Calculated properties

bare Pt(111) surface, ordered monolayer of the thiol C11H25NS (R-SH → RS* + ½ H2, R = 11-aminoundecyl), 5 molecules/nm², 1 per cell by rev-vdW-DF2 (remark: this kind of calculation missed its lab check; such tilts were far too large) → chain tilt angle from the surface normal 33 degrees
hydroxylated m-HfO2(-111) surface, 2.3 terminal OH groups and 2.3 bridging OH groups per nm², ordered monolayer of the silanetriol C12H28O3Si (O-H* + R-Si(OH)3 → O-Si(OH)2R* + H2O, R = dodecyl), 2.29 molecules/nm², 1 per cell by rev-vdW-DF2 (remark: this kind of calculation missed its lab check; such tilts were far too large; the silanes aren't cross-linked; protons moved, so the layer isn't quite the equation's product; includes a rearrangement of the surface) → chain tilt angle from the surface normal 67 degrees
bare Ag(111) surface, ordered monolayer of the phosphonic acid C6H7O3P (R-PO(OH)2 → RPO3H* + ½ H2, R = phenyl), 3.47 molecules/nm², 1 per cell by rev-vdW-DF2 (remark: this kind of calculation missed its lab check; such tilts were far too large) → chain tilt angle from the surface normal 28 degrees
hydroxylated wurtzite ZnO(0001), with 5.6 bridging OH per nm², ordered monolayer of the aminosilane C12H29NSi (O-H* + R-SiMe2(NMe2) → O-SiMe2R* + HNMe2, R = octyl), 2.77 molecules/nm², 1 per cell by rev-vdW-DF2 (remark: this kind of calculation missed its lab check; the polar slab has an unscreened field; such tilts were far too large) → chain tilt angle from the surface normal 59 degrees
clean ZrN(100) surface, ordered monolayer of the phosphonic acid C12H27O3P (R-PO(OH)2 → RPO3H* + ½ H2, R = dodecyl), 4.77 molecules/nm², 1 per cell by rev-vdW-DF2 (remark: this kind of calculation missed its lab check; such tilts were far too large) → chain tilt angle from the surface normal 28 degrees
clean TiN(100) surface, ordered monolayer of the alcohol C18H38O (R-OH → RO* + ½ H2, R = octadecyl), 3.74 molecules/nm², 1 per cell by rev-vdW-DF2 (remark: this kind of calculation missed its lab check; such tilts were far too large) → chain tilt angle from the surface normal 48 degrees
bare Ir(111) surface, ordered monolayer of the thiol C11H22S (R-SH → RS* + ½ H2, R = undec-10-enyl), 5.24 molecules/nm², 1 per cell by rev-vdW-DF2 (remark: this kind of calculation missed its lab check; such tilts were far too large) → chain tilt angle from the surface normal 12 degrees
bare Co(0001) surface, ordered monolayer of the alkyne C8H6 (R-C≡CH → RCC* + ½ H2, R = phenyl), 3.17 molecules/nm², 1 per cell by rev-vdW-DF2 (remark: this kind of calculation missed its lab check; such tilts were far too large) → chain tilt angle from the surface normal 43 degrees
bare rutile SnO2(110), ordered monolayer of the thiol C11H25NS (R-SH → RS* + H*, R = 11-aminoundecyl, H* on a surface anion), 2.33 molecules per nm², 1 per cell by rev-vdW-DF2 (remark: this kind of calculation missed its lab check; sensitive to the slab's thickness; such tilts were far too large) → chain tilt angle from the surface normal 66 degrees